Calculated properties

In2AlN3 (space group Cmc21), Eu on In's site, in equilibrium with the phases into which the crystal would decompose by r2SCAN with HSE06 band edges (remark: further charges may be stable) -> E_form (E_F at midgap) 1.01 eV